First-principles data

We ran DFT (PBE) on Mg2Ti3O8 in #12 and found that its volume per atom is 11.1 A^3/atom.

When SrCuO2 in #63 is calculated with DFT (PBE), the volume per atom is 14.8 A^3/atom.

We ran DFT (PBE) on ScCuSi in #189 and found that its volume per atom is 15.7 A^3/atom.

When CaIn in #139 is calculated with PET-OMat-S (machine-learned potential), the volume per atom is 28.7 A^3/atom.